hybrid DFT (HSE06) predicts that V_Ti[0] (13-fold site) in Ti3TaC (space group C2/m, no. 12) (30-atom cell, from the pure elements) (remark: doubtful: it includes the strain energy of another functional's geometry) has an E_f of 3.4 eV.
PET-OMat-S (machine-learned potential) gives N_i[0] in NbWMn4 (space group F-43m, no. 216) (24-atom cell, from the pure elements) an E_f of 0.2 eV.
hybrid DFT (HSE06) gives V_Ti[0] in Hf5TiN6 (space group P-6m2, no. 187) (48-atom cell, from the pure elements) (remark: doubtful: it includes the strain energy of another functional's geometry) an E_f of 4.3 eV.
hybrid DFT (HSE06) gives V_Hf[0] (site 3 of 3) in Hf3Zr4TiN8 (space group Cm, no. 8) (48-atom cell, from the pure elements) (remark: doubtful: it includes the strain energy of another functional's geometry) an E_f of 2.1 eV.